bixbyite In2O3 (space group Ia-3), Mg on In's site next to a vacancy of In, on the In site with 6 O neighbours at a mean 2.18 Å and the In site with 6 O neighbours at a mean 2.19 Å, net spin 2 μB at charge 0 and 1 μB at charge -1
functional: HSE06 hybrid DFT
remark: the carrier changes its orbital on the way; one vibration describes it poorly; such barriers missed their lab check, and real ones can be far lower
ΔE_b for electron capture, q = 0 (classical, from potential energy curves along the configuration coordinate): 0.10 eV

wurtzite GaN, As incorporated on the N sublattice adjacent to Mg incorporated on the Ga sublattice (AsN–MgGa), defect charge 0, electron spin 1/2, point symmetry close to C_3v
functional: HSE06 hybrid DFT
N↑ − N↓ summed over all As atoms: 0.53 electrons
N↑ − N↓ summed over all Ga atoms: 0.06 electrons
N↑ − N↓ summed over all Mg atoms: 0.06 electrons
N↑ − N↓ summed over all N atoms: 0.36 electrons